Calculations on the band of the free S-H stretch of hydrogen-bonded SH2 bonded to Zn (one mode per cell) at the reacting site before the step S-H* + HfCl4 → S-HfCl3* + HCl on cubic (zinc-blende) ZnS(110) with H2S adsorbed two-thirds molecularly and one-third dissociatively as SH and H, at one molecule per surface Zn site (simulation cell of 1.2 nm²) with r2SCAN+rVV10 yield an ω_harm of 2642 1/cm and a harmonic frequency ω of the deuterated analog (D for H) of 1897 1/cm. Calculations on a free-standing 0.78 nm thick (111) film of OsAl (space group Pm-3m) (9 atomic layers, both faces Al-terminated) with DFT (r2SCAN) (remark: this method missed its lab check on elements' work functions) yield a work function of 4.76 eV.